At the r²SCAN level, TiMn6Ga2Ge4 (P6/mmm) shows a largest atomic moment of 2.50 μB, a magnetisation of 0.80 T and a size of the spin polarisation at Fermi level of 20 %.